DFT results

uncovered Cu(111) compared with a SiOCH surrogate, methylated amorphous SiO$_2$ carrying 2.8 Si-bound CH$_3$ and 1.4 OH per nm², initial uptake of RuO4 after the inhibitor diethyl sulfide (100 Pa; a layer with a one-molecule gap in each cell wherever it stays), precursor at 10 Pa by transition-state theory on rev-vdW-DF2//r2SCAN+rVV10 (no better than guessing on published processes) (remark: this method missed its lab check on sticking probabilities; first steps on ideal surfaces, not a film's selectivity; one patch of a glass that a learned potential made; the slab may have a lower form; this approach missed its lab check on selectivity; uptake on Cu(111) is rough; uptake on SiOCH may be too low) → log10 of the Cu(111)/SiOCH uptake rate ratio at 150 °C 13.8, log10 of the Cu(111)/SiOCH uptake rate ratio at 250 °C 11.9, log10 of the Cu(111)/SiOCH uptake rate ratio at 350 °C 10.6